Computed values

formula & symmetry & case & functional & density of states within about 0.4 eV of the Fermi energy [states/eV per atom] \\
\hline
Ca$_2$RhZn$_3$ & R$\bar{3}$m & neutral antisite Rh on the Ca sublattice (Rh$_{\mathrm{Ca}}$), 24-atom host supercell & LDA & 0.513 \\